Computed values

compound, symmetry, case, method, remark, result
tetragonal Li₃AgI₄, I4̄2m, -, DFT-LDA, -, ΔHf -1.22 eV/atom
orthorhombic Pt₂Pd, Fmmm, -, HSE, -, calculated bandgap energy 0.00 eV
monoclinic ordered Ga₀.₂Sc₀.₄Al₀.₄N, C2, -, GGA-PBEsol, doubtful, harmonic mean of the directional hole effective masses 2.932 m_0
cubic Ba₂ScTiO₆, Fm3̄m, -, PET-OMAD-S (machine-learned potential), -, arithmetic mean of the Voigt and Reuss shear moduli 81.78 GPa; VRH Young's modulus 206.3 GPa; stiffness matrix element C11 269.1 GPa; stiffness matrix element C12 81.38 GPa; stiffness matrix element C44 74.58 GPa; VRH Poisson's ratio 0.261
hexagonal KAgF₂, P6₃/mmc, -1.5% biaxial strain in the (11-20) plane, DD-PBE0, -, "calculated direct gap Eg,dir 6.355 eV"
tetragonal ordered W₂.₅Mo₀.₅Si, P4̄m2, -, PET-MAD-S 1.6 (machine-learned potential), -, stiffness matrix element C44 129.3 GPa; VRH Poisson's ratio 0.244; vL (polycrystal) 5.463 km s⁻¹; polycrystalline transverse sound velocity 3.179 km s⁻¹; Debye temperature ΘD from the average sound velocity 427.8 K
tetragonal NbRh₄Al₅, P4/mmm, -, GGA-PBEsol, -, bulk modulus K 196 GPa
CsSrTlCl6, P312, -, r²SCAN, -, ΔHf -1.86 eV/atom
Na2N3Br, P4/mbm, -, PET-OMat-S (machine-learned potential), -, ΔHf -0.61 eV/atom
cubic NiZrF₆, Fm3̄m, +1.5% biaxial strain in the (001) plane, r²SCAN, -, volume per atom 16.4 A^3/atom
trigonal CaH₂CdO₂Cl₂, P3m1, -, DFT-LDA, -, volume per atom 14.5 A^3/atom
trigonal ordered AgGaS₀.₅Te₁.₅, P3m1, on the lattice of In2Ga2STe3, PBEsol+D3(BJ), -, D(E) averaged from about 0.2 eV below to about 0.2 eV above EF 0.751 states/eV per atom